DFT results

MgO [Fm-3m], (001) surface, 4.2 Å film by r²SCAN -> electron affinity 1.48 eV [lab value: MgO (Fm-3m): electron affinity = 1 eV]